Simulation summary

RuBiAs(010) slab (P2_1/c, #14), 12.9 Å slab | PBEsol | work function 4.48 eV
NaNiO2 (Pmmn), (100) surface, 8.4 Å film | PBEsol (remark: doubtful) | work function 4.26 eV
CoPtNiSi3(11-20) slab (R3m, #160), 5.6 Å slab | HSE06 (remark: doubtful: the cells may differ in a second way, such as a distortion that only some of them made, so their differences needn't come from the stated change) | work function 4.91 eV
LaYIrGa(010) slab (Amm2, #38), 10.4 Å slab | HSE06 | work function 2.89 eV
RhCu5 (P4/mmm), (110) surface, 11.0 Å film | HISS | work function 4.62 eV
Mg4PdAu2, (0001) film, about 15 Å thick (on the ordered crystal's own axes), with Cd for the outermost Mg | PBEsol | work function 4.10 eV
Zr4Zn2S (C2/m), (100) surface, 13.3 Å film | LDA | work function 3.89 eV
Ba2MgAu(11-20) slab (R3m, #160), 9.5 Å slab | r²SCAN+SOC | work function 2.67 eV
Pt2Pd8Sn (C2/m), (001) surface, 11.9 Å film | r2SCAN | work function 4.92 eV
Ba2N(11-20) slab (R-3m, #166), 5.9 Å slab | LDA | work function 2.29 eV
Ti4SiBi2(101) slab (I4/mcm, #140), 11.1 Å slab | optB88-vdW | work function 3.68 eV
FeB4(10-10) slab (P6_3/mmc, #194), 9.9 Å slab | r2SCAN | work function 5.18 eV